When MgZn5Se3Te3 in P3m1 (+3.38% shear strain between [11-20] and [0001]) is calculated with CHGNet 0.3.0 (machine-learned potential) (remark: without LO-TO splitting), the highest phonon wavenumber at q = 0 (without LO–TO splitting) is 253 1/cm. When monoclinic InGa5Se4S2 in #8 ((100) plane strained biaxially by +1.2%) is calculated with PBE+D3(BJ), the CBM effective mass is 0.13 m₀. When rhombohedral HfSnSe4 in #166 is calculated with PET-OMAD-S (machine-learned potential), the V/N is 23.6 Å³ per atom. We ran r2SCAN+rVV10 on trigonal MgZn7S6Se2 in #156 ((0001) plane strained biaxially by -1.5%) and found that its CBM effective mass is 0.19 m₀. We ran SevenNet-0 (machine-learned potential) on hexagonal LaAl3C3 in #194 ((0001) plane strained biaxially by +2.4%) and found that its E_strain is 12.73 meV/atom and its average of the two in-plane principal stresses (tension taken as positive) is 6.133 GPa. We ran vdW-DF-cx on monoclinic TiSn3S8 in #6 ((001) plane strained biaxially by +0.8%) and found that its DOS within ~0.4 eV of EF is 0.135 states/eV per atom. When monoclinic Ge4S2SeTe in #6 ((001) plane strained biaxially by -1%) is calculated with rev-vdW-DF2, the calculated minimum vertical band gap is 0.726 eV. When hexagonal WMo3Se8 in #187 is calculated with DFT (LDA) (remark: doubtful: it includes the strain energy of another functional's geometry), the ΔHf is -0.69 eV atom⁻¹. When cubic V2Ni in #225 is calculated with MEAM (force field), the Hill-averaged shear modulus GH is 21.43 GPa, the Hill-averaged Young's modulus is 61.32 GPa, the elastic modulus C11 is 155.4 GPa, the elastic modulus C12 is 143.7 GPa and the elastic modulus C44 is 47.02 GPa. We ran rSCAN on tetragonal Mn3Co3Sn2 in #115 ((001) plane strained biaxially by -1.6%) and found that its DOS within ~0.2 eV of EF is 0.542 states/eV per atom, its near-EF spin polarization is -17.95 % and its max. atomic spin moment ms is 3.419 Bohr magnetons. When cubic ZrPtGe in #216 is calculated with DFT-PBE, the wavenumber of the lowest-lying optical phonon at the Brillouin zone centre (negative if imaginary) is 174.5 1/cm. When Ge5Sn7 in Cm is calculated with PET-MAD-S 1.6 (machine-learned potential), the compression modulus is 48 GPa. We ran SCAN on trigonal Si3C2Ge in #156 and found that its DOS within ~0.4 eV of EF is 0.174 states/eV per atom. We ran PBE+U on orthorhombic LaGd3O4Cl4 in #38 and found that its unit cell dimension a is 4.013 Å, its unit cell dimension b is 8.024 Å and its c-axis length is 13.72 Å. When LiPt7 in Fm-3m is calculated with DFT-PBEsol, the compression modulus is 256 GPa. When PtCd2 in Fm-3m is calculated with DFT-PBEsol, the V/N is 21.0 Å³ per atom.